* InGa4As2Sb3 (space group I-4m2, No. 119): r²SCAN mean atomic volume 27.5 A^3/atom